Calculated properties

| formula | space group | case | method | remark | result |
|---|---|---|---|---|---|
| cubic gallium(III) arsenide | - | vacancy on the Ga sublattice neighboring Te substituting for As, in the q = -2 charge state | r2SCAN meta-GGA | such values missed their lab check, which had only other elements; one k-point can split like atoms by about 0.3 eV | initial-state Ga 2p core-level binding-energy shift relative to the perfect crystal, averaged over 3 atoms 3.2 Å from the defect center -0.27 eV; initial-state Ga 2p core-level binding-energy shift relative to the perfect crystal, averaged over 6 atoms 4.1 Å from the defect center -0.58 eV; initial-state Ga 2p core-level shift ΔEB with respect to the perfect crystal for the atom at 4.8 Å from the defect centre -0.61 eV; initial-state Ga 2p core-level binding-energy shift relative to the perfect crystal, averaged over 2 atoms 4.9 Å from the defect center -0.62 eV |
| β-Ga2O3 | C2/m | S on O's site, charge +4, on the O site with 3 Ga at 1.84 to 1.94 Å | r2SCAN meta-GGA | such values missed their lab check, which had only other elements; metastable, as the same atoms form a lower defect | initial-state Ga 2p core-level shift ΔEB with respect to the perfect crystal for the atom at 2.2 Å from the defect centre 2.31 eV; initial-state Ga 2p core-level shift ΔEB with respect to the perfect crystal for the atom at 2.3 Å from the defect centre 1.99 eV; initial-state Ga 2p core-level shift ΔEB with respect to the perfect crystal for the atom at 2.9 Å from the defect centre 1.66 eV; initial-state Ga 2p core-level shift ΔEB with respect to the perfect crystal for the atom at 3.1 Å from the defect centre 1.72 eV; initial-state Ga 2p core-level shift ΔEB with respect to the perfect crystal for the atom at 3.3 Å from the defect centre 1.62 eV |